crystal, space group, system, functional, remark, work function [eV]
CoCuSn2, P-3m1, "(10-10) surface, 6.9 Å film", LDA, -, 4.3
SnSe3, P21/m, "(010) facet, 8.2 Å thick", GGA-PBEsol, -, 5.0
delta-Pd2Al3, P-3m1, "(11-20) surface, 6.3 Å film", r²SCAN, -, 4.7
ScSi (scandium monosilicide), Pnma, "(001) facet, 7.9 Å thick", LDA, -, 4.1
NpRh2Ge2, I4/mmm, "(100) facet, 4.0 Å thick", r²SCAN, -, 4.2
NbRh8, I4/mmm, "(110) facet, 11.4 Å thick", GGA-PBEsol, -, 4.9
Zr2RuZn, P4/mmm, "(110) facet, 11.5 Å thick", GGA-PBEsol, -, 4.1
Fe2Co3, -, "(0001) slab, parent-cubic {111} orientation, thickness of about 10 Å, with replacement of the outermost iron by ruthenium", PBEsol+SOC, -, 5.3
Ca2Pt2Sn, Immm, "(100) facet, 6.7 Å thick", N12, -, 3.1
Zr3TiAs4, P3m1, "(11-20) facet, 3.7 Å thick", GGA-PBEsol, -, 4.6
PdNi4Cu4, I4/mmm, "(001) surface, 7.1 Å film", optPBE-vdW, -, 5.0
IrCo2Al, -, "(110) slab, approximately 7 Å thick, with Cu on the outermost Al sites", r²SCAN, doubtful, 4.8